compound, space group, system, method, remark, calculated VBM–CBM gap [eV], measured
BaSeP2O8, C2/m, -, GGA-PBEsol, -, 3.1, -
LuSeO3F, P-1, -1.5% biaxial strain in the (001) plane, r²SCAN, -, 4.7, -
SeS, C2, -, DFT-LDA, -, 1.4, -
NaBaTiBiO6, F-43m, "(001)-plane biaxial strain: +1%, cell clamped out of plane", DD-RSH-CAM, -, 2.9, -
BSiAsN4, R3, -, HSE, -, 5.4, -
YbScRh2Te2, P-4m2, (001)-plane biaxial strain: -0.5%, r2SCAN-L, 4f levels left out, 0.0, -
Si5Ge4Sn, Imm2, under 4 GPa, GFN1-xTB (tight binding), doubtful: the gap is so narrow that the bands may be crossed or inverted, 0.0, -
Zr3Pt4As4, I-42m, in the unit cell of Zr3Pt4Sb4, r²SCAN, -, 0.4, -
HfZrW2C2N2, C2/m, -, rev-vdW-DF2, -, 0.0, -
YInHf2O7, Imma, -, GGA-PBEsol, -, 1.2, -
W3TiC2Ge2, P3m1, -, DFT-LDA, -, 0.0, -
rhombohedral LaAlO3, -, -, r²SCAN, -, 4.4, band gap 5.6 eV (perovskite)